Calculated properties

compound & space group & case & theory & remark & substitutional energy [eV] \\
\hline
monoclinic BSF & P2$_1$/m, monoclinic & Se$_{\mathrm{S}}$, sublattice concentration 1/16 & rev-vdW-DF2 & doubtful: it includes the strain energy of another functional's geometry & 0.78 \\